{"formula": "Ga2TeSe", "sg": "Cm", "xc": "PBE+D3(BJ)", "remark": "doubtful", "cell length c [Å]": 5.293, "average spacing between adjacent layers [Å]": 5.090}
{"formula": "silver subfluoride (Ag₂F)", "sg": "P3̄m1", "case": "H at the F position (H_F), with 11.1% hydrogen", "xc": "rev-vdW-DF2", "DOS near EF (about ±0.4 eV) [states/eV per atom]": 0.125}